Compound & System & Functional & Remark & Energy of the substitutional Ru above the most stable state of Ru there [eV] & Energy of the pair of substitutional Ru and a vacancy on Rh sites above the most stable state of Ru there [eV] & Energy of the Ru interstitial or interstitialcy above the most stable state of Ru there [eV] \\
\hline
Ru transport along the coincidence interface of Rh(111) with SiO$_{2}$(0001) (α-quartz, O-terminated) & matched at 13:4 surface cells, rotated by 13.9°, SiO2 strained by -1.5% and -1.5% & GGA-PBEsol & the same calculation in r2SCAN missed its lab check; an idealized interface & 0.22 & 0.00 & 1.43 \\